First-principles data

compound, case, functional, zero-point energy correction to the barrier relative to the adsorbed reactant [eV], ZPE correction to the transition-state energy relative to the separated reactants [eV], change in zero-point energy on co-adsorption of the two molecules before they react [eV], "zero-point vibrational energy (ZPVE) correction to the reaction energy, with reactants and products at infinite separation [eV]"
(101) surface of α-cristobalite SiO2 with a single-silanol density of 4.9 nm⁻², "etch step (*O)3SiF + HF(g) + H2O(g) → (*O)2SiF2 + *OH + H2O(g) (HF breaking the Si-O back bond, with H2O as the proton's relay; biaxially strained by -2%), cell area 1.57 nm²", r2SCAN+rVV10, -0.04, 0.15, 0.18, 0.10